Simulation summary

Q: What does HISS give for tetragonal BaPdGe₃ (space group I4mm) (under uniaxial strain of -3% in the [110] direction, other dimensions fixed)?
A: The calculated band gap is 0.00 eV.

Task: estimate the GGA-PBEsol result for CuGaSTe (space group I212121).
Answer: VRH shear modulus G 29.82 GPa, E_Hill 78.10 GPa, polycrystalline Poisson's ratio ν (Hill average) 0.309, polycrystalline longitudinal sound velocity 4.449 km/s, vt (polycrystal) 2.337 km/s and θD from elastic constants 276.6 K

Task: estimate the vdW-DF-cx result for rhombohedral Ti₂PdAl₃ (space group R3̄m).
Answer: mean atomic volume 15.6 Å^3/atom

Task: estimate the optB88-vdW result for Ba4SeSH4 (space group Cmmm) (remark: doubtful).
Answer: hole eff. mass (directional harmonic avg.) 2.325 m₀

Q: What does HSE give for tetragonal CaGaN (space group P4₂/mmc)?
A: The ΔHf is -0.29 eV atom⁻¹.

Task: estimate the mBEEF result for rhombohedral NaGaIn₂Cl₆ (space group R3̄).
Answer: mean atomic volume 26.8 Å^3/atom

Task: estimate the HSE result for cubic ZnNiP (space group F4̄3m).
Answer: calculated band gap 0.00 eV

Task: estimate the SCAN result for Al2PAs (space group R3m) (+2.25% biaxial strain in the (0001) plane).
Answer: E_strain 12.27 meV per atom and mean biaxial stress (tension positive) 3.933 GPa

Task: estimate the AK13 result for zinc-blende AlAs (space group F4̄3m) (uniaxially strained by -3% along [110]).
Answer: calculated minimum vertical band gap 3.278 eV
When unstrained AlAs (F-43m) is measured, the smallest direct gap is 3.0 eV (300 K).

Task: estimate the PET-OMat-S (machine-learned potential) result for rhombohedral Cd₆S₃Se₂Te (space group R3m).
Answer: VRH shear modulus G 15.42 GPa, E_Hill 41.59 GPa, single-crystal elastic constant C11 68.03 GPa, single-crystal elastic constant C12 36.64 GPa, single-crystal elastic constant C13 31.30 GPa and single-crystal elastic constant C33 78.40 GPa

Q: What does HSE give for CaAg2Ga3 (space group P6/mmm)?
A: The mean atomic volume is 19.6 Å^3/atom.

Task: estimate the PBE0 result for tetragonal BeHg₄Se₅ (space group I4̄) ((001) biaxial strain, ε∥ = +2%, ε⊥ = 0).
Answer: calculated minimum vertical band gap 1.067 eV